With LAK + Boltzmann transport with a constant mean free path, we obtain for LiRhIn2 in Fm-3m (crystal structure from r2SCAN) (remark: not checked against measurements) a transverse orbital magnetoresistance Δρ/ρ at Bλ = 100 T nm (averaged over three axes) of 0.44 %, a transverse orbital magnetoresistance Δρ/ρ at Bλ = 1000 T nm (averaged over three axes) of 15 %, an orbital LMR at B × MFP = 100 T nm (mean of three axes) of 0.24 % and an orbital LMR at B × MFP = 1000 T nm (mean of three axes) of 9.7 %.

Calculations on Sc6Pb5 in Ibam (r2SCAN structure, axes c < a < b) with PBEsol + Boltzmann transport with a constant mean free path (remark: not checked against measurements) yield a transverse orbital magnetoresistance Δρ/ρ at Bλ = 100 T nm (averaged over three axes) of 5.1 %, a transverse orbital magnetoresistance Δρ/ρ at Bλ = 1000 T nm (averaged over three axes) of 110 %, an orbital LMR at B × MFP = 100 T nm (mean of three axes) of 2.1 % and an orbital LMR at B × MFP = 1000 T nm (mean of three axes) of 27 %.

With r2SCAN + Boltzmann transport with a constant mean free path, we obtain for CaC2-type lanthanum dicarbide (crystal structure from r2SCAN) (remark: not checked against measurements) a transverse orbital magnetoresistance Δρ/ρ at Bλ = 100 T nm (averaged over three axes) of 0.90 %, a transverse orbital magnetoresistance Δρ/ρ at Bλ = 1000 T nm (averaged over three axes) of 15 %, an orbital LMR at B × MFP = 100 T nm (mean of three axes) of 0.15 % and an orbital LMR at B × MFP = 1000 T nm (mean of three axes) of 3.3 %.

Calculations on CsCl-type LuRh (crystal structure from r2SCAN) with HSE06 + Boltzmann transport with a constant mean free path (remark: not checked against measurements) yield a transverse orbital magnetoresistance Δρ/ρ at Bλ = 100 T nm (averaged over three axes) of 3.4 %, a transverse orbital magnetoresistance Δρ/ρ at Bλ = 1000 T nm (averaged over three axes) of 64 %, an orbital LMR at B × MFP = 100 T nm (mean of three axes) of 0.29 % and an orbital LMR at B × MFP = 1000 T nm (mean of three axes) of 3.8 %.

With HSE06 + Boltzmann transport with a constant mean free path, we obtain for NiAs-type RhBi in P63/mmc (r2SCAN structure) (remark: not checked against measurements; the lattice has imaginary phonons at 295 K in one or more functionals) a transverse orbital magnetoresistance Δρ/ρ at Bλ = 100 T nm (averaged over three axes) of 1.1 %, a transverse orbital magnetoresistance Δρ/ρ at Bλ = 1000 T nm (averaged over three axes) of 23 %, an orbital LMR at B × MFP = 100 T nm (mean of three axes) of 0.92 % and an orbital LMR at B × MFP = 1000 T nm (mean of three axes) of 14 %.

Calculations on BaSn in Cmcm (r2SCAN-relaxed structure, c < a < b) with PBEsol + Boltzmann transport with a constant mean free path (remark: not checked against measurements) yield a transverse orbital magnetoresistance Δρ/ρ at Bλ = 100 T nm (averaged over three axes) of 1.8 %, a transverse orbital magnetoresistance Δρ/ρ at Bλ = 1000 T nm (averaged over three axes) of 84 %, an orbital LMR at B × MFP = 100 T nm (mean of three axes) of 0.28 % and an orbital LMR at B × MFP = 1000 T nm (mean of three axes) of 6.0 %.

With LAK + Boltzmann transport with a constant mean free path, we obtain for nisbite (nickel diantimonide) (r2SCAN-relaxed structure, c < a < b) (remark: not checked against measurements) a transverse orbital magnetoresistance Δρ/ρ at Bλ = 100 T nm (averaged over three axes) of 1.3 %, a transverse orbital magnetoresistance Δρ/ρ at Bλ = 1000 T nm (averaged over three axes) of 41 %, an orbital LMR at B × MFP = 100 T nm (mean of three axes) of 0.60 % and an orbital LMR at B × MFP = 1000 T nm (mean of three axes) of 13 %.

Calculations on V2GaC in P63/mmc (r2SCAN structure) with r2SCAN + Boltzmann transport with a constant mean free path (remark: not checked against measurements) yield a transverse orbital magnetoresistance Δρ/ρ at Bλ = 100 T nm (averaged over three axes) of 0.95 %, a transverse orbital magnetoresistance Δρ/ρ at Bλ = 1000 T nm (averaged over three axes) of 24 %, an orbital LMR at B × MFP = 100 T nm (mean of three axes) of 0.46 % and an orbital LMR at B × MFP = 1000 T nm (mean of three axes) of 12 %.

Calculations on LiNi2Sn in Fm-3m (r2SCAN structure) with r2SCAN + Boltzmann transport with a constant mean free path (remark: not checked against measurements; the lattice has imaginary phonons at 295 K in one or more functionals) yield a transverse orbital magnetoresistance Δρ/ρ at Bλ = 100 T nm (averaged over three axes) of 0.95 %, a transverse orbital magnetoresistance Δρ/ρ at Bλ = 1000 T nm (averaged over three axes) of 21 %, an orbital LMR at B × MFP = 100 T nm (mean of three axes) of 0.13 % and an orbital LMR at B × MFP = 1000 T nm (mean of three axes) of 3.8 %.

With r2SCAN with spin–orbit coupling + Boltzmann transport with a constant mean free path, we obtain for Ba2BiSb2 in Immm (r2SCAN-optimized geometry with lattice parameters a < b < c) (remark: not checked against measurements; without dispersion, so weakly bound layers or chains may lie too far apart) a transverse orbital magnetoresistance Δρ/ρ at Bλ = 100 T nm (averaged over three axes) of 0.72 %, a transverse orbital magnetoresistance Δρ/ρ at Bλ = 1000 T nm (averaged over three axes) of 23 %, an orbital LMR at B × MFP = 100 T nm (mean of three axes) of 0.44 % and an orbital LMR at B × MFP = 1000 T nm (mean of three axes) of 11 %.

With r2SCAN with spin–orbit coupling + Boltzmann transport with a constant mean free path, we obtain for TaRuTe4 in Pmn21 (r2SCAN-optimized geometry with lattice parameters a < b < c) (remark: not checked against measurements; without dispersion, so weakly bound layers or chains may lie too far apart) a transverse orbital magnetoresistance Δρ/ρ at Bλ = 100 T nm (averaged over three axes) of 3.1 %, a transverse orbital magnetoresistance Δρ/ρ at Bλ = 1000 T nm (averaged over three axes) of 110 %, an orbital LMR at B × MFP = 100 T nm (mean of three axes) of 1.1 % and an orbital LMR at B × MFP = 1000 T nm (mean of three axes) of 13 %.

With PBEsol + Boltzmann transport with a constant mean free path, we obtain for full-Heusler Ni2HfSn (crystal structure from r2SCAN) (remark: not checked against measurements) a transverse orbital magnetoresistance Δρ/ρ at Bλ = 100 T nm (averaged over three axes) of 0.62 %, a transverse orbital magnetoresistance Δρ/ρ at Bλ = 1000 T nm (averaged over three axes) of 38 %, an orbital LMR at B × MFP = 100 T nm (mean of three axes) of 0.16 % and an orbital LMR at B × MFP = 1000 T nm (mean of three axes) of 3.1 %.

Calculations on L12 YIn3 (crystal structure from r2SCAN) with HSE06 + Boltzmann transport with a constant mean free path (remark: not checked against measurements) yield a transverse orbital magnetoresistance Δρ/ρ at Bλ = 100 T nm (averaged over three axes) of 1.6 %, a transverse orbital magnetoresistance Δρ/ρ at Bλ = 1000 T nm (averaged over three axes) of 37 %, an orbital LMR at B × MFP = 100 T nm (mean of three axes) of 1.2 % and an orbital LMR at B × MFP = 1000 T nm (mean of three axes) of 22 %.

Calculations on Ir2Si in Pnma (structure optimized with r2SCAN, axes chosen so that c > a > b) with r2SCAN with spin–orbit coupling + Boltzmann transport with a constant mean free path (remark: not checked against measurements) yield a transverse orbital magnetoresistance Δρ/ρ at Bλ = 100 T nm (averaged over three axes) of 2.0 %, a transverse orbital magnetoresistance Δρ/ρ at Bλ = 1000 T nm (averaged over three axes) of 49 %, an orbital LMR at B × MFP = 100 T nm (mean of three axes) of 0.71 % and an orbital LMR at B × MFP = 1000 T nm (mean of three axes) of 17 %.

Calculations on Ta3Ge in I-4 (crystal structure from r2SCAN) with LAK + Boltzmann transport with a constant mean free path (remark: not checked against measurements) yield a transverse orbital magnetoresistance Δρ/ρ at Bλ = 100 T nm (averaged over three axes) of 4.3 %, a transverse orbital magnetoresistance Δρ/ρ at Bλ = 1000 T nm (averaged over three axes) of 110 %, an orbital LMR at B × MFP = 100 T nm (mean of three axes) of 1.6 % and an orbital LMR at B × MFP = 1000 T nm (mean of three axes) of 28 %.

Calculations on primitive tetragonal YRh4B4 (crystal structure from r2SCAN) with r2SCAN with spin–orbit coupling + Boltzmann transport with a constant mean free path (remark: not checked against measurements) yield a transverse orbital magnetoresistance Δρ/ρ at Bλ = 100 T nm (averaged over three axes) of 2.1 %, a transverse orbital magnetoresistance Δρ/ρ at Bλ = 1000 T nm (averaged over three axes) of 46 %, an orbital LMR at B × MFP = 100 T nm (mean of three axes) of 0.84 % and an orbital LMR at B × MFP = 1000 T nm (mean of three axes) of 15 %.

Calculations on yttrium hexaboride in Pm-3m (crystal structure from r2SCAN) with PBEsol + Boltzmann transport with a constant mean free path (remark: not checked against measurements) yield a transverse orbital magnetoresistance Δρ/ρ at Bλ = 100 T nm (averaged over three axes) of 0.90 %, a transverse orbital magnetoresistance Δρ/ρ at Bλ = 1000 T nm (averaged over three axes) of 13 %, an orbital LMR at B × MFP = 100 T nm (mean of three axes) of 1.0 % and an orbital LMR at B × MFP = 1000 T nm (mean of three axes) of 14 %.

Calculations on C15 TaV2 in Fd-3m (crystal structure from r2SCAN) with r2SCAN with spin–orbit coupling + Boltzmann transport with a constant mean free path (remark: not checked against measurements) yield a transverse orbital magnetoresistance Δρ/ρ at Bλ = 100 T nm (averaged over three axes) of 1.5 %, a transverse orbital magnetoresistance Δρ/ρ at Bλ = 1000 T nm (averaged over three axes) of 37 %, an orbital LMR at B × MFP = 100 T nm (mean of three axes) of 0.55 % and an orbital LMR at B × MFP = 1000 T nm (mean of three axes) of 14 %.

Calculations on cubic Laves phase MgCu2 (crystal structure from r2SCAN) with LAK + Boltzmann transport with a constant mean free path (remark: not checked against measurements) yield a transverse orbital magnetoresistance Δρ/ρ at Bλ = 100 T nm (averaged over three axes) of 3.3 %, a transverse orbital magnetoresistance Δρ/ρ at Bλ = 1000 T nm (averaged over three axes) of 55 %, an orbital LMR at B × MFP = 100 T nm (mean of three axes) of 1.4 % and an orbital LMR at B × MFP = 1000 T nm (mean of three axes) of 24 %.

With r2SCAN + Boltzmann transport with a constant mean free path, we obtain for MgCd in Pmma (r2SCAN structure, axes b < a < c) (remark: not checked against measurements) a transverse orbital magnetoresistance Δρ/ρ at Bλ = 100 T nm (averaged over three axes) of 3.6 %, a transverse orbital magnetoresistance Δρ/ρ at Bλ = 1000 T nm (averaged over three axes) of 81 %, an orbital LMR at B × MFP = 100 T nm (mean of three axes) of 1.6 % and an orbital LMR at B × MFP = 1000 T nm (mean of three axes) of 33 %.

Calculations on Ti3B4 in Immm (r2SCAN-optimized geometry with lattice parameters a < b < c) with HSE06 + Boltzmann transport with a constant mean free path (remark: not checked against measurements) yield a transverse orbital magnetoresistance Δρ/ρ at Bλ = 100 T nm (averaged over three axes) of 1.4 %, a transverse orbital magnetoresistance Δρ/ρ at Bλ = 1000 T nm (averaged over three axes) of 35 %, an orbital LMR at B × MFP = 100 T nm (mean of three axes) of 0.49 % and an orbital LMR at B × MFP = 1000 T nm (mean of three axes) of 12 %.

With HSE06 + Boltzmann transport with a constant mean free path, we obtain for LaMg2Pd in Cmcm (r2SCAN-relaxed structure, a < c < b) (remark: not checked against measurements) a transverse orbital magnetoresistance Δρ/ρ at Bλ = 100 T nm (averaged over three axes) of 4.2 %, a transverse orbital magnetoresistance Δρ/ρ at Bλ = 1000 T nm (averaged over three axes) of 95 %, an orbital LMR at B × MFP = 100 T nm (mean of three axes) of 2.3 % and an orbital LMR at B × MFP = 1000 T nm (mean of three axes) of 32 %.

Calculations on BaZnGe in P63/mmc (r2SCAN structure) with HSE06 + Boltzmann transport with a constant mean free path (remark: not checked against measurements) yield a transverse orbital magnetoresistance Δρ/ρ at Bλ = 100 T nm (averaged over three axes) of 1.5 %, a transverse orbital magnetoresistance Δρ/ρ at Bλ = 1000 T nm (averaged over three axes) of 94 %, an orbital LMR at B × MFP = 100 T nm (mean of three axes) of 0.12 % and an orbital LMR at B × MFP = 1000 T nm (mean of three axes) of 3.5 %.

With LAK + Boltzmann transport with a constant mean free path, we obtain for LuIrSi in Pnma (structure optimized with r2SCAN, axes chosen so that c > a > b) (remark: not checked against measurements) a transverse orbital magnetoresistance Δρ/ρ at Bλ = 100 T nm (averaged over three axes) of 0.62 %, a transverse orbital magnetoresistance Δρ/ρ at Bλ = 1000 T nm (averaged over three axes) of 29 %, an orbital LMR at B × MFP = 100 T nm (mean of three axes) of 0.32 % and an orbital LMR at B × MFP = 1000 T nm (mean of three axes) of 9.7 %.